DFT results

- gallium(III) phosphide (R$\bar{3}$m, no. 166), neutral gallium on the phosphorus site (GaP), calculated in a cell of 28 atoms: PBE (remark: doubtful) total spin magnetic moment of the cell 0.104 Bohr magnetons, maximum local spin moment 0.014 Bohr magnetons
- 4H-zinc sulphide, zinc-site aluminum (AlZn) (site 1 of 2), 1 of 16 replaced: LDA (remark: doubtful) total spin magnetic moment of the cell 0.000 Bohr magnetons, maximum local spin moment 0.000 Bohr magnetons
- ordered WS$_{1.5}$Se$_{0.5}$ (C2/m, no. 12), tungsten-site bismuth (BiW) (next to 4 S and 2 Se), 1 of 8 replaced: r2SCAN+rVV10 (remark: doubtful) total spin magnetic moment of the cell 0.001 Bohr magnetons, maximum local spin moment 0.000 Bohr magnetons
- ordered Ge$_{0.625}$Si$_{0.375}$ (R3m, no. 160), neutral vacant silicon site (VSi) (site 2 of 3), calculated in a cell of 32 atoms: PBEsol total spin magnetic moment of the cell 0.028 Bohr magnetons, maximum local spin moment 0.002 Bohr magnetons
- Pb$_2$RbPBr$_2$ (P$\bar{6}$m2, no. 187), phosphorus-site sulfur (SP), 1 of 4 replaced: r2SCAN (remark: doubtful) total spin magnetic moment of the cell 0.225 Bohr magnetons, maximum local spin moment 0.011 Bohr magnetons
- BC$_2$N (Pmm2, no. 25), neutral vacant boron site (VB), calculated in a cell of 32 atoms: PBE (remark: doubtful: the moment doesn't fit the electron count, so bands are partly filled on this k-mesh) total spin magnetic moment of the cell 0.563 Bohr magnetons, maximum local spin moment 0.188 Bohr magnetons
- TiSiC$_2$ (P6$_3$mc, no. 186), titanium-site scandium (ScTi), 1 of 8 replaced: LAK total spin magnetic moment of the cell 0.998 Bohr magnetons, maximum local spin moment 0.143 Bohr magnetons
- AlGa$_5$As$_6$ (P3m1, no. 156), neutral gallium on the arsenic site (GaAs) (site 2 of 6), calculated in a cell of 36 atoms: PBE (remark: doubtful: the moment doesn't fit the electron count, so bands are partly filled on this k-mesh) total spin magnetic moment of the cell 0.875 Bohr magnetons, maximum local spin moment 0.090 Bohr magnetons
- diamond cubic silicon (Fd$\bar{3}$m, no. 227), substitutional nitrogen dopant (NSi), 1 of 54 replaced: PBE (remark: doubtful) total spin magnetic moment of the cell 0.247 Bohr magnetons, maximum local spin moment 0.017 Bohr magnetons
- Sb$_2$SeTe$_2$, neutral vacant antimony site (VSb) (next to 6 Te) in a sheet, calculated in a cell of 35 atoms: HSE06 (remark: doubtful) total spin magnetic moment of the cell 3 Bohr magnetons
- Mg2SSe (R3m), Sb substituting for Mg (next to 3 S and 1 Se), 1 in 14: r2SCAN total spin magnetic moment of the cell 0.998 Bohr magnetons, maximum local spin moment 0.296 Bohr magnetons
- K$_2$GeAs$_2$ (C2/c, no. 15), arsenic-site selenium (SeAs), 1 of 12 replaced: r2SCAN total spin magnetic moment of the cell 1 Bohr magnetons
- YLaH$_2$O$_4$ (Pm, no. 6), neutral interstitial hydrogen (H$_{i}$), calculated in a cell of 32 atoms: PBEsol total spin magnetic moment of the cell 1 Bohr magnetons, maximum local spin moment 0.251 Bohr magnetons
- PbSb2O3S3 (Cm), Ge substituting for Sb, 1 in 6: LDA (remark: doubtful) total spin magnetic moment of the cell 0.000 Bohr magnetons, maximum local spin moment 0.000 Bohr magnetons
- GaAlP2 (P3m1), Si substituting for P (next to 3 Al and 1 Ga), 1 in 18: HSE06 (remark: doubtful) total spin magnetic moment of the cell 1 Bohr magnetons
- ordered AlP$_{0.6}$As$_{0.4}$ (R3m, no. 160), arsenic-site tin (SnAs) (site 1 of 2), 1 of 6 replaced: revPBE+D3(BJ) (remark: doubtful: the moment doesn't fit the electron count, so bands are partly filled on this k-mesh) total spin magnetic moment of the cell 0.555 Bohr magnetons, maximum local spin moment 0.218 Bohr magnetons
- Ti$_5$SiN$_8$ (I$\bar{4}$, no. 82), neutral hydrogen at an interstitial site (H$_{i}$), calculated in a cell of 28 atoms: revPBE (remark: doubtful) total spin magnetic moment of the cell 0.007 Bohr magnetons, maximum local spin moment 0.001 Bohr magnetons
- Ga$_2$InN$_3$ (Cm, no. 8), indium-site cadmium (CdIn) (site 1 of 2), 1 of 4 replaced: PBE+D3(BJ) (remark: doubtful) total spin magnetic moment of the cell 0.146 Bohr magnetons, maximum local spin moment 0.071 Bohr magnetons
- beta-indium monoselenide (P6$_3$/mmc, no. 194), indium-site cadmium (CdIn), biaxial ε$_∥$ = -4.5% on (0001), doping level 1/16: r2SCAN+rVV10 (remark: doubtful: the moment doesn't fit the electron count, so bands are partly filled on this k-mesh) total spin magnetic moment of the cell 0.556 Bohr magnetons, maximum local spin moment 0.029 Bohr magnetons
- SnSiO4 (Cmmm), N substituting for O (4-fold site), 12.5% N: r2SCAN total spin magnetic moment of the cell 1 Bohr magnetons
- ordered Ge$_{1.5}$Si$_{1.5}$N$_4$ (R3, no. 146), neutral interstitial nitrogen (N$_{i}$), calculated in a cell of 28 atoms: PBE total spin magnetic moment of the cell 1 Bohr magnetons, maximum local spin moment 0.303 Bohr magnetons
- GaAl$_2$P$_3$ (P3m1, no. 156), aluminum-site silicon (SiAl) (site 2 of 2), 1 of 8 replaced: PBEsol (remark: doubtful) total spin magnetic moment of the cell 0.355 Bohr magnetons, maximum local spin moment 0.034 Bohr magnetons
- GeSiN$_2$O (P2$_1$, no. 4), nitrogen-site sulfur (SN) (next to 2 Ge and 1 Si), with 12.5% sulfur: PBEsol total spin magnetic moment of the cell 1 Bohr magnetons, maximum local spin moment 0.150 Bohr magnetons
- MoW$_2$S$_4$Se$_2$, tungsten-site iron (FeW) (next to 6 S) in a sheet, with 25% iron: HSE03 total spin magnetic moment of the cell 2 Bohr magnetons, maximum local spin moment 2.869 Bohr magnetons
- Sn$_2$PbBaF$_8$, neutral vacant fluorine site (VF) (site 4 of 4) in a sheet, calculated in a cell of 24 atoms: MS2 total spin magnetic moment of the cell 1 Bohr magnetons, maximum local spin moment 0.231 Bohr magnetons
- ordered Mg$_{0.5}$Zn$_{0.5}$O (P$\bar{4}$m2, no. 115), neutral vacant magnesium site (VMg), calculated in a cell of 32 atoms: r2SCAN total spin magnetic moment of the cell 2 Bohr magnetons, maximum local spin moment 0.307 Bohr magnetons
- Ti$_2$ZrPb$_3$O$_9$ (Cmm2, no. 35), titanium-site antimony (SbTi), 1 of 4 replaced: PBEsol total spin magnetic moment of the cell 1 Bohr magnetons, maximum local spin moment 0.259 Bohr magnetons
- ordered HfS$_{0.5}$Se$_{1.5}$ (P3m1, no. 156), sulfur-site arsenic (AsS), 1 of 4 replaced: PBE+D3(BJ) (remark: doubtful) total spin magnetic moment of the cell 0.141 Bohr magnetons, maximum local spin moment 0.014 Bohr magnetons
- CaCl2-type TiO2 (Pnnm), H substituting for O, under -1.5% of biaxial strain in the (100) plane, 12.5% H: r2SCAN total spin magnetic moment of the cell 0.996 Bohr magnetons, maximum local spin moment 0.413 Bohr magnetons
- rutile-type ZrO2 (P42/mnm), N substituting for O, 1 in 16: r2SCAN+D3(BJ) total spin magnetic moment of the cell 1 Bohr magnetons, maximum local spin moment 0.655 Bohr magnetons
- ordered Ge$_{0.5}$Si$_{2.5}$N$_4$ (I$\bar{4}$, no. 82), neutral interstitial nitrogen (N$_{i}$), calculated in a cell of 28 atoms: PBE total spin magnetic moment of the cell 1 Bohr magnetons, maximum local spin moment 0.184 Bohr magnetons
- InYN$_2$ (Cmmm, no. 65), nitrogen-site carbon (CN) (site 3 of 4), with 6.25% carbon: mBJ total spin magnetic moment of the cell 1 Bohr magnetons, maximum local spin moment 0.325 Bohr magnetons